When gaseous Si(NHMe) (name: (methylamido)silicon) is calculated with binary-encounter-Bethe (BEB) theory on G0W0 levels//ωB97X-D3(BJ) (remark: not checked against measurements), the position of the maximum in the electron ionisation cross-section is 62 eV.

We ran binary-encounter-Bethe (BEB) theory on G0W0 levels//ωB97X-D3(BJ) on gaseous SiH2(NEt2) (name: (diethylamido)dihydridosilicon) (remark: not checked against measurements) and found that its position of the maximum in the electron ionisation cross-section is 70 eV.

We ran binary-encounter-Bethe (BEB) theory on G0W0 levels//ωB97X-D3(BJ) on gaseous BMe2(CH2SiMe3) (name: dimethyl(trimethylsilylmethyl)borane) (remark: not checked against measurements) and found that its position of the maximum in the electron ionisation cross-section is 69 eV.

We ran binary-encounter-Bethe (BEB) theory on G0W0 levels//ωB97X-D3(BJ) on gaseous C2F5 (name: pentafluoroethyl radical) (remark: not checked against measurements) and found that its position of the maximum in the electron ionisation cross-section is 118 eV.